Calculated properties

DFT (r2SCAN) predicts that Hf2Ni on diamond(001) has an interfacial energy γ of 2.67 J/m². DFT (r2SCAN) predicts that a Pb contact on Ga2AsSb (001) has an interfacial energy γ of 0.51 J/m². DFT (r2SCAN) predicts that a ScPd2Ga contact on α-Ga2O3 (0001) has an interfacial energy γ of -2.32 J/m². DFT (r2SCAN) gives Sb on Cd2SeTe(110) an interfacial energy γ of 0.55 J/m². DFT (r2SCAN) gives Ti3Au on Ge(110) an interfacial energy γ of -0.02 J/m². DFT (r2SCAN) predicts that a Zn contact on GaN (10-10) has an interfacial energy γ of 1.20 J/m². DFT (r2SCAN) predicts that YPd3 on AlGaN2(000-1) has an interfacial energy γ of 1.54 J/m². DFT (r2SCAN) gives a ScPt contact on Si (100) an interfacial energy γ of 0.42 J/m². DFT (r2SCAN) predicts that La3In on 3C-SiC(001) has an interfacial energy γ of 1.19 J/m². DFT (r2SCAN) gives a Ru2Si contact on Si (100), with interfacial Pt an interfacial energy γ of -0.41 J/m². DFT (r2SCAN) predicts that a MgY contact on GaN (000-1) has an interfacial energy γ of -1.16 J/m². DFT (r2SCAN) predicts that a Tl contact on AlSb (001) has an interfacial energy γ of 0.50 J/m². DFT (r2SCAN) gives a RhTe contact on 4H-SiC (0001) an interfacial energy γ of 1.06 J/m². DFT (r2SCAN) gives a MgIn contact on H-terminated diamond (111) an interfacial energy γ of -0.41 J/m². DFT (r2SCAN) predicts that a TiPdGe contact on Si (100) has an interfacial energy γ of 0.47 J/m². DFT (r2SCAN) gives a NiAs2 contact on 6H-SiC (0001) an interfacial energy γ of 1.94 J/m². DFT (r2SCAN) predicts that a TiCu2Al contact on SiGe (100) has an interfacial energy γ of 1.14 J/m². DFT (r2SCAN) gives an OsB2 contact on α-Ga2O3 (0001) an interfacial energy γ of 0.90 J/m². DFT (r2SCAN) gives a ZrPd3 contact on AlN (0001) an interfacial energy γ of 2.16 J/m². DFT (r2SCAN) predicts that a Sr contact on ZnS (001) has an interfacial energy γ of -4.12 J/m². DFT (r2SCAN) predicts that a Sr5Si3 contact on Si (100), with interfacial Sb has an interfacial energy γ of -0.13 J/m². DFT (r2SCAN) gives a ScSi contact on SiGe (100) an interfacial energy γ of 1.16 J/m². DFT (r2SCAN) predicts that a LaRh3 contact on ZnO (0001) has an interfacial energy γ of -2.20 J/m². DFT (r2SCAN) gives ZrB12 on Si(110) an interfacial energy γ of 1.38 J/m². DFT (r2SCAN) gives NiAs on InGaAs2(001) an interfacial energy γ of 0.92 J/m². DFT (r2SCAN) gives ScGa on Ge(110) an interfacial energy γ of -0.37 J/m². DFT (r2SCAN) predicts that Sc on BP(110) has an interfacial energy γ of -2.26 J/m². DFT (r2SCAN) predicts that HfC on ZnO(10-10) has an interfacial energy γ of -1.55 J/m². DFT (r2SCAN) gives a Ti3Rh5 contact on Si (100) an interfacial energy γ of 0.08 J/m². DFT (r2SCAN) gives an IrO2 contact on 3C-SiC (100) an interfacial energy γ of -3.67 J/m². DFT (r2SCAN) gives a PdZn contact on AlGaN2 (000-1) an interfacial energy γ of 1.91 J/m². DFT (r2SCAN) predicts that a Ti3Cu4 contact on InAlAs2 (001) has an interfacial energy γ of -0.27 J/m².